First-principles data

breaking of the silicon-silicon bond in Si(SiH3)(OH)2-SiH3 (a molecular model of silicon) by the HF2⁻ ion in water, 6 additional explicit water molecules, 1 M etchant, associative mechanism by LC-ωPBE-D3(BJ)/SMD//B3LYP-D4 (remark: this method missed its lab check) → G(reactant complex) − G(separated reactants) at 25 °C 14.5 kJ mol⁻¹, relative Gibbs energy of TS1 (Si-F formation, 25 °C, separated reactants taken as zero) 49.0 kJ mol⁻¹, ΔG of the first intermediate (adduct) vs. separated reactants at 25 °C 41.5 kJ mol⁻¹, Gibbs free energy ΔG at 25 °C of the second transition state, in which the Si–Si bond breaks, referenced to infinitely separated reactants 73.2 kJ mol⁻¹, Gibbs free energy of the second intermediate (bond cleaved, new group on the central atom) relative to the separated reactants at 25 °C 52.2 kJ mol⁻¹, free energy of the H-transfer transition state TS3 relative to the isolated reactants at 25 °C 52.4 kJ mol⁻¹